DFT results

r2SCAN+rVV10 gives C$_{11}$H$_{12}$N$_{4}$ (space group P$\bar{1}$) a conduction-band effective mass 12° off the ac-plane normal of 2.1 m_0, an electron m* at 8° relative to the a axis of 3.9 m_0 and an effective electron mass along c* of 20 m_0. DFT (r2SCAN) gives Sr$_{3}$Te$_{2}$O$_{9}$ (space group P6$_{3}$/mmc) an electron eff. mass (ab plane) of 0.44 m_0 and an electron effective mass along [001] of 0.50 m_0. DFT (r2SCAN) predicts that KEu(SeO3)2 (space group C2/c) has an electron effective mass at 5° from the normal to the ab plane of 27 m_0 and a conduction-band effective mass along b of 50 m_0. r2SCAN+rVV10 predicts that Sr2MgBr6 (space group P21/c) has a conduction-band effective mass along b of 0.30 m_0, an electron m* at 15° relative to [10$\bar{1}$] of 0.31 m_0 and an electron m* at 20° relative to [101] of 0.33 m_0. r2SCAN+rVV10 predicts that C3H5N3O8 (space group Cmc21) has an electron effective mass along [001] of 4.5 m_0, an electron m* (∥ a) of 34 m_0 and a conduction-band effective mass along b of 45 m_0. r2SCAN+rVV10 gives CsTl$_{2}$ScCl$_{6}$ (space group R$\bar{3}$) an electron eff. mass (ab plane) of 4.6 m_0 and an electron effective mass along [001] of 3.6 m_0. DFT (r2SCAN) gives BaSr2GaO4F (space group I4/mcm) an electron eff. mass (ab plane) of 0.43 m_0 and an electron effective mass along [001] of 0.40 m_0. r2SCAN+rVV10 predicts that C11H12N2O2 (space group P-1) has an electron m* at 8° relative to [110] of 2.5 m_0 and an electron m* at 10° relative to [1$\bar{1}$0] of 7.0 m_0. DFT (r2SCAN) gives Cs2U3RuO12 (space group R-3m) an electron eff. mass (ab plane) of 6.1 m_0 and an electron effective mass along [001] of 1.8 m_0. DFT (r2SCAN) predicts that Ba$_{2}$NiH$_{6}$ (space group Cmce) has an electron effective mass along [001] of 0.48 m_0, a conduction-band effective mass along b of 0.67 m_0 and an electron m* (∥ a) of 1.1 m_0. r2SCAN+U+rVV10 predicts that (NH$_{4}$)$_{2}$VOF$_{4}$·H$_{2}$O (space group P2$_{1}$/c) has an electron effective mass along [001] of 26 m_0. r2SCAN+rVV10 gives KGdHgS3 (space group Cmcm) an electron m* (∥ a) of 0.31 m_0, an electron effective mass along [001] of 0.32 m_0 and a conduction-band effective mass along b of 0.53 m_0. r2SCAN+rVV10 predicts that C$_{7}$H$_{14}$INaO$_{6}$ (space group C222$_{1}$) has a conduction-band effective mass along b of 0.78 m_0, an electron m* (∥ a) of 1.0 m_0 and an electron effective mass along [001] of 23 m_0. r2SCAN+rVV10 predicts that Rb$_{4}$PtP$_{2}$ (space group R$\bar{3}$m) has an electron eff. mass (ab plane) of 1.6 m_0 and an electron effective mass along [001] of 2.0 m_0. r2SCAN+rVV10 gives Cu$_{2}$HgI$_{3}$Cl (space group Cm) a conduction-band effective mass along b of 0.20 m_0, an electron m* at 19° relative to [10$\bar{1}$] of 0.21 m_0 and an electron m* at 2° relative to [101] of 0.61 m_0. r2SCAN+U predicts that cobalt arsenate (space group P2$_{1}$/c) has an electron m* at 14° relative to the a axis of 0.39 m_0 and an electron effective mass perpendicular to that direction of 0.42 m_0. DFT (r2SCAN) predicts that Na2NdSmS4 (space group P2/m) has an effective mass of electrons at an angle of 7° to the crystallographic c axis of 0.51 m_0, a conduction-band effective mass along b of 0.54 m_0 and an electron effective mass m* along a direction tilted 7° from the reciprocal axis a* of 0.73 m_0. r2SCAN+rVV10 predicts that TlInSiS$_{4}$ (space group Pnma) has an electron effective mass along [001] of 0.58 m_0, a conduction-band effective mass along b of 0.97 m_0 and an electron m* (∥ a) of 2.3 m_0. DFT (r2SCAN) gives LiGe$_{2}$N$_{3}$ (space group Cmc2$_{1}$) an electron effective mass along [001] of 0.27 m_0, a conduction-band effective mass along b of 0.34 m_0 and an electron m* (∥ a) of 0.36 m_0. DFT (r2SCAN) gives Ce$_{2}$PdS$_{4}$ (space group Fdd2) an electron m* (∥ a) of 16 m_0, an electron effective mass along [001] of 24 m_0 and a conduction-band effective mass along b of 30 m_0. DFT (r2SCAN) gives Sr$_{2}$Sn (space group Pnma) a conduction-band effective mass along b of 0.12 m_0, an electron m* (∥ a) of 0.55 m_0 and an electron effective mass along [001] of 0.62 m_0. DFT (r2SCAN) gives Tl$_{2}$BaRuF$_{8}$ (space group P2/m) an electron m* (∥ a) of 6.8 m_0. DFT (r2SCAN) gives Mg3Hf2TiN6 (space group C2/m) a conduction-band effective mass along b of 0.33 m_0, an effective mass of electrons at an angle of 3° to the crystallographic c axis of 0.43 m_0 and an electron effective mass m* along a direction tilted 3° from the reciprocal axis a* of 1.4 m_0. r2SCAN+U+rVV10 gives MnBrCl (space group C2/m) a conduction-band effective mass along b of 0.71 m_0.